Simulation summary

N12 gives a neutral mercury self-interstitial in orthorhombic SnHgRbCs (space group Amm2, #38) (32-atom cell, μ$_{i}$ = μ$_{i}$(pure element)) (remark: doubtful: it includes the strain energy of another functional's geometry) a defect formation energy of 0.28 eV.
PBEsol gives LaInZnTe3 (space group P21/m, #11) an atomic volume of 33.4 Å³ per atom.
r2SCAN gives the (001) orthorhombic PbSr$_{2}$ surface (space group Pnma, #62) (15.1 Å slab) (remark: doubtful: the gap is so narrow that the bands may be crossed or inverted) a calculated band-gap energy of 0.12 eV.
r2SCAN+D3(BJ)-ATM predicts that the (100) surface of RbNa2SbO4 (space group I-42m) (11.9 Å film) has an electron affinity of 3.58 eV.
PBEsol+DMFT gives substitutional indium on the gallium site in tetragonal GaRu (space group P4/mmm, #123) (25% In doping, -1.5% biaxial strain in the (001) plane) a largest persistent d-electron local moment in the paramagnet of 0.167 Bohr magnetons and a max. instantaneous d moment of 1.458 Bohr magnetons.
r2SCAN gives tetragonal InRh$_{2}$U$_{2}$ (space group P4/mbm, #127) an electronic density of states near the Fermi level (within about 0.4 eV) of 1.245 states/eV per atom, a degree of spin polarisation around E$_{F}$ of 48.44 % and a maximum local spin moment of 2.008 Bohr magnetons.
PBEsol predicts that Mg8PdAu2 (space group Immm) has an elastic-constant Debye temperature T$_{D}$ of 264.8 K.
HSE06 predicts that orthorhombic GaZn$_{7}$Ag$_{4}$Mg$_{4}$ (space group Immm, #71) (intermediate pair configuration) has an electronic density of states near the Fermi level (within about 0.4 eV) of 0.248 states/eV per atom.